Crystal, Theory, Excess volume [Å], RA [fΩ m²]
C-substituted (11-23) grain boundary of Ru (small-volume site), r2SCAN meta-GGA, 0.449, 0.8
Ru (31-40) grain boundary (structure 2) with substitutional O at the loose site, r2SCAN meta-GGA, 0.661, 1.190